| Crystal | Space group | System | Method | Result |
|---|---|---|---|---|
| Ti2TaZn6 | P6/mmm | - | DFT-r2SCAN | lattice parameter a 7.302 angstrom; length of lattice vector c 2.911 angstrom |
| AlMg$_{3}$Ba$_{2}$Ge$_{4}$ | No. 115 | - | DFT-r2SCAN | lattice parameter a 4.678 angstrom; length of lattice vector c 11.04 angstrom |
| BaCo2N2 | I4/mcm | - | DFT-r2SCAN | lattice parameter a 6.025 angstrom; length of lattice vector c 9.018 angstrom |
| InAu$_{2}$Mg$_{3}$ | No. 123 | - | DFT-r2SCAN | lattice parameter a 3.288 angstrom; length of lattice vector c 10.66 angstrom; crystal density 8.377 g/cm³; avg. NN distance r$_{NN}$ 2.871 angstrom; shortest interatomic distance 2.810 angstrom |
| CrAg$_{2}$O$_{2}$ | - | (10$\bar{1}$0)-oriented slab, ca. 10 Å thick | DFT-PBEsol | lattice parameter a 2.909 angstrom; length of lattice vector b 8.667 angstrom; avg. NN distance r$_{NN}$ 2.036 angstrom; height difference Δz between the highest and lowest atoms 9.235 angstrom |
| GeSbTe$_{3}$ | - | P at the Sb position in a sheet, site fraction 1/8 | DFT-r2SCAN | lattice parameter a 4.118 angstrom; length of lattice vector b 7.038 angstrom; height difference Δz between the highest and lowest atoms 7.290 angstrom; ⟨d⟩ from the doped site to its 6 NNs 2.881 angstrom; relative variation of the area per atom -0.793 % |
| BiRaO$_{2}$I | No. 15 | N at the O position, site fraction 1/12 | DFT-HSE06 | lattice parameter a 6.235 angstrom; length of lattice vector b 14.80 angstrom; length of lattice vector c 5.889 angstrom; ⟨d⟩ from the doped site to its 2 NNs 2.249 angstrom; relative variation of the volume per atom 0.456 % |
| Al$_{2}$GaN$_{2}$P | No. 1 | Ge at the Al position (site 3 of 4), site fraction 1/8 | DFT-r2SCAN | lattice parameter a 3.396 angstrom; length of lattice vector b 5.504 angstrom; length of lattice vector c 9.068 angstrom; ⟨d⟩ from the doped site to its 3 NNs 2.114 angstrom; relative variation of the volume per atom 1.744 % |
| RuHf$_{2}$Si$_{2}$ | No. 12 | Co at the Ru position, site fraction 1/6 | DFT-r2SCAN | lattice parameter a 9.910 angstrom; length of lattice vector b 3.963 angstrom; length of lattice vector c 9.409 angstrom; ⟨d⟩ from the doped site to its 4 NNs 2.298 angstrom; relative variation of the volume per atom -1.063 % |
| ordered Sn$_{0.25}$Si$_{0.25}$Ge$_{0.5}$ | No. 156 | Bi at the Sn position (next to 4 Ge), doped with 12.5% bismuth | DFT-PBEsol | lattice parameter a 4.125 angstrom; length of lattice vector c 13.58 angstrom; ⟨d⟩ from the doped site to its 4 NNs 2.720 angstrom; relative variation of the volume per atom 0.954 % |
| Pd$_{3}$Fe | No. 139 | Mo at the Fe position, site fraction 1/8 | DFT-r2SCAN | lattice parameter a 3.892 angstrom; length of lattice vector c 7.638 angstrom; ⟨d⟩ from the doped site to its 12 NNs 2.728 angstrom; relative variation of the volume per atom 0.487 % |
| perovskite AlTi$_{3}$C | - | Ge at the Ti position, site fraction 1/24 | DFT-r2SCAN | lattice parameter a 4.163 angstrom; ⟨d⟩ from the doped site to its 2 NNs 2.039 angstrom; relative variation of the volume per atom -0.273 % |
| BiZn$_{2}$Y$_{5}$ | No. 140 | In at the Zn position, site fraction 1/8 | DFT-r2SCAN | lattice parameter a 8.176 angstrom; length of lattice vector c 12.98 angstrom; ⟨d⟩ from the doped site to its 9 NNs 3.149 angstrom; relative variation of the volume per atom 1.087 % |
| AlFe$_{2}$Mn | No. 139 | Ag at the Mn position, site fraction 1/8 | DFT-PBEsol | lattice parameter a 3.983 angstrom; length of lattice vector c 5.626 angstrom; ⟨d⟩ from the doped site to its 8 NNs 2.504 angstrom; relative variation of the volume per atom 1.893 % |
| NiHfGe$_{2}$ | No. 31 | - | DFT-r2SCAN | lattice parameter a 3.881 angstrom; length of lattice vector b 6.069 angstrom; length of lattice vector c 5.439 angstrom; crystal density 9.915 g/cm³; avg. NN distance r$_{NN}$ 2.465 angstrom; shortest interatomic distance 2.384 angstrom |
| GaIn$_{2}$P$_{3}$ | No. 4 | Zn at the Ga position, site fraction 1/4 | DFT-r2SCAN | lattice parameter a 4.028 angstrom; length of lattice vector b 6.692 angstrom; length of lattice vector c 10.76 angstrom; ⟨d⟩ from the doped site to its 4 NNs 2.386 angstrom; relative variation of the volume per atom -0.315 % |
| Ag8Cu8Ti4SeS15 | Cm | - | DFT-HSE06 | lattice parameter a 24.80 angstrom; length of lattice vector b 7.921 angstrom; length of lattice vector c 7.926 angstrom |
| PtCoO$_{4}$ | No. 109 | - | DFT-r2SCAN | lattice parameter a 6.230 angstrom; length of lattice vector c 6.005 angstrom |
| K$_{4}$HClBr$_{2}$ | No. 10 | - | DFT-r2SCAN | lattice parameter a 7.766 angstrom; length of lattice vector b 4.485 angstrom; length of lattice vector c 7.789 angstrom |
| SnPb$_{3}$S$_{2}$Se$_{2}$ | No. 25 | As at the Se position (next to 6 Pb), site fraction 1/8 | DFT-r2SCAN | lattice parameter a 4.286 angstrom; length of lattice vector b 6.038 angstrom; length of lattice vector c 8.505 angstrom; ⟨d⟩ from the doped site to its 6 NNs 2.981 angstrom; relative variation of the volume per atom -0.961 % |
| InPd$_{6}$La | No. 123 | Hg at the In position, site fraction 1/4 | DFT-r2SCAN | lattice parameter a 4.152 angstrom; length of lattice vector c 8.036 angstrom; ⟨d⟩ from the doped site to its 12 NNs 2.868 angstrom; relative variation of the volume per atom 0.164 % |
| YGeBi | No. 63 | - | DFT-r2SCAN | lattice parameter a 4.446 angstrom; length of lattice vector b 16.65 angstrom; length of lattice vector c 4.160 angstrom |
| MnZr$_{6}$S$_{2}$ | No. 157 | - | DFT-PBEsol | lattice parameter a 7.283 angstrom; length of lattice vector c 3.475 angstrom |
| La3AlO | Pm-3m | S substituting for O, 1 in 8 | DFT-r2SCAN | lattice parameter a 5.095 angstrom; ⟨d⟩ from the doped site to its 6 NNs 2.699 angstrom; relative variation of the volume per atom 3.567 % |